Crystal & Space group & Case & Theory & Hydrolysis energy (forming H$_2$Te) [eV per H₂O] \\
\hline
Sc4Bi3Te & Cmmm & anion: Te & r2SCAN+rVV10 & -0.45 \\
BaCuScTe$_3$ & Cmcm, orthorhombic & anion: Te & r2SCAN meta-GGA & -0.69 \\